DFT results

Q: What does HSE06 give for Cd substituting for Zn in ZnTiSiO5 (space group Cc) (1 in 4)?
A: The calculated width of the largest electronic gap close to EF is 4.654 eV and the calculated gap between the highest occupied and lowest unoccupied levels is 4.654 eV.

Task: estimate the HSE06 result for SnSi5C6 (space group Pmm2).
Answer: calculated width of the largest electronic gap close to EF 1.641 eV and calculated gap between the highest occupied and lowest unoccupied levels 1.641 eV

Q: What does mTASK give for NaBa3SbO6 (space group R-3c)?
A: The calculated width of the largest electronic gap close to EF is 5.385 eV and the calculated gap between the highest occupied and lowest unoccupied levels is 5.385 eV.

Q: What does HSEsol give for ordered Sn0.75Ge0.25Se (space group Pm)?
A: The calculated width of the largest electronic gap close to EF is 0.910 eV and the calculated gap between the highest occupied and lowest unoccupied levels is 0.910 eV.